First-principles data

- CaCu2AgZn2 (P-3m1, trigonal): r2SCAN (remark: without LO-TO splitting) highest Γ-point phonon frequency 204 cm-1
- Sb3Al2N5 (I-4m2, tetragonal): PBEsol lowest zone-centre optic mode frequency (negative when imaginary) -35.46 cm-1
- MoPt3Cu2 (P4/mmm, tetragonal): optB88-vdW calculated bandgap 0.00 eV
- HfZr2RuN4 (P-6m2, hexagonal): LDA (remark: doubtful: it includes the strain energy of another functional's geometry) enthalpy of formation -1.58 eV/atom